Task: estimate the r2SCAN+rVV10 result for LaZrAs [I4/mmm, tetragonal].
Answer: volume 24.7 Å³/atom

Task: estimate the r2SCAN result for LuCoNi2B2 [Cmmm, orthorhombic].
Answer: bulk modulus 220 GPa